Calculated properties

With r2SCAN, with HSE06's ε∞, we obtain for Sr3IrO6 [P21/c] a top of the phonon spectrum at Γ with the LO–TO correction applied of 730 cm^-1 and a birefringence Δn at zero frequency of 0.388.

Calculations on UCr2O6 [P-31m] with DFT-r2SCAN yield a calculated min. direct gap of 0.88 eV and a calculated band gap with SOC of 0.73 eV.

With r2SCAN+D4, we obtain for Cd3O5H4 [P-3m1] a ρ of 5.55 g/cm³ and an E_compound − E_competing phases of 23 meV atom⁻¹.

With DFT-r2SCAN, we obtain for ZnCu2SiSeS3 (1 0 1) [P1] an E_surf of 0.5 J m⁻².

With PBEsol, for one domain at 0 K, we obtain for Al2InN3 [Cmc21] an abs(d33) of 6.6 pC/N.

With r2SCAN+rVV10, we obtain for Zn2SrP2 (0001) [P-3m1] an E_surf of 0.7 J m⁻².

With r2SCAN+U, with HSE06's ε∞, we obtain for V2CoK2O7 [P-421m] a static dielectric constant ε0 of 6.

Calculations on Be3Co4B [P4/mmm] with DFT-PBEsol yield a ρ of 6.98 g/cm³, an E_compound − E_competing phases of 28 meV atom⁻¹ and a density of states at the Fermi level of 0.68 per eV per atom.

Calculations on Sc4GeSe3 [I4/mmm] with DFT-r2SCAN yield a redness minus yellowness (a* − b*) of -1.7.

Calculations on inverse spinel In2MgO4 [Imma] with DFT-r2SCAN yield a formation energy from the elements of -2.1 eV/atom.

With r2SCAN+D4, we obtain for SiAs4Se4 [P-3m1] a total magnetic moment per atom of 0.0 Bohr magnetons per atom.

With DFT-r2SCAN, we obtain for NaNdBr4 [P-1] a formation energy from the elements of -2.0 eV/atom.

Calculations on YbPSe3 [R-3] with r2SCAN+rVV10 yield a shear modulus G of 16 GPa and a modulus of elasticity of 40 GPa.

With DFT-PBEsol, we obtain for Ni2La3Ge2 [Immm] a formation energy from the elements of -0.6 eV/atom.

With r2SCAN+rVV10, we obtain for the (11-23) surface of Mg4CdSe5 [R3m] (remark: may be polar) an E_surf of 0.7 J m⁻².

Calculations on Gd3As2Te [P-3m1] with DFT-HSE06 yield a calculated bandgap of 0.0 eV.

Calculations on ordered CdTe0.25Se0.75 [R3m] (temperature: 300, grain: 20, mass of: Cd, mass: 65.4) with Boltzmann equation in r2SCAN+rVV10, with Cd's mass set to 65.4 yield a relative coherence contribution to the lattice thermal conductivity at 300 K (BTE, r2SCAN, one element's mass changed) of 4.00 %, a relative weight of four-phonon processes in the scattering of heat-conducting phonons at 300 K after changing the mass of one atomic species (r2SCAN Boltzmann transport) of 31.0 %, a mean free path above which phonons carry half of the heat at 300 K (Boltzmann transport equation, r²SCAN, altered mass for one element) of 58.9 nm, a r2SCAN phonon thermal conductivity in the a direction at 300 K from Boltzmann transport theory with one element's mass artificially altered of 4.17 W m-1 K-1, a κL along b at 300 K (r2SCAN, phonon BTE, modified mass for one element) of 4.17 W m-1 K-1 and a r²SCAN Boltzmann transport lattice thermal conductivity κ_lat along c at 300 K with an artificial mass for one element of 3.50 W m-1 K-1.

With DFT-r2SCAN, we obtain for AuPd7As2 [I4/mmm] a total magnetic moment per atom of 0.0 Bohr magnetons per atom.

Calculations on Ag2W2O7 [P-1] with DFT-r2SCAN yield an electronic contribution to the dielectric constant from r2SCAN of 5.01.

Calculations on chalcopyrite ZnSiAs2 [I-42d] with DFT-r2SCAN yield a hydrostatic piezoelectric coefficient dh of 0.0 pC/N, a largest shear component of the piezoelectric tensor dij of 2.56 pC/N and a largest squared coupling factor of the thickness-shear mode of 0.2 %.

Calculations on tetragonal Cr5Si3 with DFT-r2SCAN yield a formation energy from the elements of -0.2 eV/atom. In experiments on it, the formation enthalpy is -211.4 kJ/mol, or -0.2739 eV/atom (298 K).

With an optimally tuned hybrid (PBE-based, with a spin-orbit correction), we obtain for GaZnAsS [R3m] an offset of the lowest direct gap above the band gap, calculated with the optimally tuned hybrid of 0.00 eV.

With DFT-r2SCAN, we obtain for SrH2Cl4 [Fdd2] a ρ of 2.47 g/cm³, an E_compound − E_competing phases of 42 meV atom⁻¹ and a cohesion energy of 3.18 eV/atom.

Calculations on AlNaTe2 [I4/mcm] with HSE06, on the structure from r2SCAN+rVV10 yield an ε∞ (HSE06) of 6.65.

With Boltzmann equation in r2SCAN, with Hg's mass set to 112.4, we obtain for Be3HgTe4 [P-43m] (temperature: 300, mass of: Hg, mass: 112.4) a relative coherence contribution to the lattice thermal conductivity at 300 K (BTE, r2SCAN, one element's mass changed) of 1.24 %, a relative weight of four-phonon processes in the scattering of heat-conducting phonons at 300 K after changing the mass of one atomic species (r2SCAN Boltzmann transport) of 13.1 %, a mean free path above which phonons carry half of the heat at 300 K (Boltzmann transport equation, r²SCAN, altered mass for one element) of 83.2 nm, a r2SCAN phonon thermal conductivity in the a direction at 300 K from Boltzmann transport theory with one element's mass artificially altered of 8.18 W m-1 K-1, a κL along b at 300 K (r2SCAN, phonon BTE, modified mass for one element) of 8.18 W m-1 K-1 and a r²SCAN Boltzmann transport lattice thermal conductivity κ_lat along c at 300 K with an artificial mass for one element of 8.18 W m-1 K-1.

Calculations on Bi4SnIn4 [I4/m] with r2SCAN+rVV10 yield a net transport spin polarization along the majority-spin direction of 0.00 %, a √⟨v_F²⟩ of 8.42 10⁵ m/s, a smallest unscreened plasma frequency for any polarisation direction of 6.04 eV, a resistivity–MFP product of 11.7 10⁻¹⁶ Ω m², a resistivity × electron MFP, best axis of 11.5 10⁻¹⁶ Ω m² and a ρλ along the worst axis of 11.8 10⁻¹⁶ Ω m².

With harmonic phonons in HSE06 (with PBEsol+U's Born charges), we obtain for Magnéli phase V5O9 an rms vibrational amplitude of vanadium along a single axis at 298 K with the HSE06 hybrid functional of 0.059 Å and a centroid of the V partial vibrational density of states (VDOS) in HSE06 of 318 cm^-1.

With G0W0@PBEsol, we obtain for Cu3Mg2Ge [P63/mmc] (start: PBEsol) an electron lifetime at 2 eV (G0W0 on PBEsol) of 13.8 fs, an electron IMFP at 2 eV from PBEsol-based G0W0 of 9.1 nm, a hole lifetime at 2 eV (G0W0 on PBEsol) of 14.1 fs, a hole inelastic mean free path at 2 eV (G0W0 on top of PBEsol) of 4.8 nm and an electron IMFP at 5 eV from PBEsol-based G0W0 of 2.4 nm.

Calculations on NiSm3Si2 [Pnma] with DFT-r2SCAN yield a bandwidth of hyperbolic dispersion of 0.00 eV, a CIE 1976 a,b chroma of 5, a lightness in CIE L*a*b* colour space of 74, a red–green coordinate a* of 1, a b* value of 4 and a plasma energy (minimum over polarisation directions) of 1.07 eV.

With DFT-r2SCAN, we obtain for RbCs2Te3 (0 2 1) [C2/m] (remark: perhaps lowered by a distortion) an E_surf of 0.1 J m⁻².

Calculations on MoYN3 [C2/c] (temperature: 300, mass of: N, mass: 28.0) with Boltzmann equation in the hybrid HSE06, with N's mass set to 28 yield a proportion of lattice thermal conductivity due to interband phonon tunnelling at 300 K (Boltzmann transport, HSE06, modified mass for one element) of 7.14 %, a four-phonon scattering fraction for heat-carrying phonons at 300 K (BTE, HSE06, one element's mass changed) of 4.9 %, a median mean free path for heat conduction at 300 K from the phonon Boltzmann equation with HSE06 and a modified mass for one element of 32.2 nm, an a-axis lattice thermal conductivity at 300 K (BTE, HSE06, atomic mass of one element modified) of 5.22 W m-1 K-1, a lattice thermal conductivity along the b axis at 300 K from the Boltzmann transport equation in HSE06 with the atomic mass of one element changed of 4.42 W m-1 K-1 and a κ_lat,c (300 K, BTE, HSE06, mass substitution on one element) of 8.39 W m-1 K-1.

Calculations on Pt5Se2 [C2/c] with DFT-r2SCAN yield a formation energy from the elements of 0.0 eV/atom.